wurtzite AlN with Mg on 25% of the cation sites and Ta on 12.5% of the cation sites, (0001) film at +1% biaxial strain, one quasi-random Al30Mg12Ta6N48 cell, single domain
functional: r2SCAN
remark: not checked against measurements
elastic stiffness C11: 295 GPa
elastic stiffness C12: 117 GPa
elastic stiffness C13: 109 GPa
elastic stiffness C33: 206 GPa
elastic stiffness C44: 100 GPa

amorphous In-Ga oxide (In:Ga = 2:1), In atom (bonded to 6 O; 3.47 Å from the defect) at an O vacancy (charge +2; the missing O was bonded to 2 In and 1 Ga; nearest metals Ga at 1.8 Å, In at 2.5 Å, In at 2.6 Å, In at 2.9 Å and In at 3.4 Å)
functional: LAK on r2SCAN geometries
remark: such values missed their lab check, which had only other elements; a learned potential made the glass; includes a lasting rearrangement of the glass
C_Q(¹¹⁵In): 175 MHz